DFT results

ordered In0.25Al0.75P (space group P-43m), substitutional Ge on the P site, alloy with an ordered atomic arrangement
functional: r2SCAN
remark: this charge state isn't settled
nearest-neighbor Ge-Al distance (charge state +1): 2.46 Å
Ge dopant offset from the lattice site at q = +1: 0.23 Å